{"formula": "methyl-terminated OSG (SiCOH) with Me/Si ≈ 0.33 (Si30C10O55H30 cell)", "case": "one triplet O2 molecule, in the ring of 11 Si and 11 O atoms forming one cell's bottleneck, centred 1.31 Å from the nearest atom of the undisturbed network, closest approach 2.35 Å (O to H)", "xc": "transition-state theory on r²SCAN+rVV10", "remark": "not checked against measurements; the glass is a bond-switching model; the search can miss sites where the gas takes an electron or reacts; uncertain by an order of magnitude or more; a real film may be far more permeable", "log10 of the permeability in mol/(m s Pa) (that cell's, dilute gas, 25 °C)": -20.6, "log10 of the permeability in mol/(m s Pa) (that cell's, dilute gas, 200 °C)": -18.4, "log10 of the permeability in mol/(m s Pa) (that cell's, dilute gas, 400 °C)": -17.1}